When an adlayer of OH on Al/Ir-terminated IrAl(110) (1.02 nm² cell) is calculated with RPBE//rev-vdW-DF2 (remark: not checked against measurements; the surface itself rearranges; lies above a mixture of thinner and denser layers in rev-vdW-DF2), the adsorbate formation energy averaged over the layer, 9.8 nm⁻², with chemical potentials set by H2O(g) and H2(g) is -0.16 eV.